TaTi₂O₆ (C2/m, No. 12) | r²SCAN+U | bulk modulus: 246 GPa